crystal  symmetry  method  heat of formation [eV/atom]
Li8PbSn2  R-3m  r²SCAN  -0.42
Fr$_3$SiTe$_3$  C2/m, #12  r2SCAN+rVV10  -0.96
SnSr$_2$  Pnma, #62  r²SCAN  -0.75
Se$_3$SmYb  Cmcm, #63  r2SCAN+rVV10  -2.06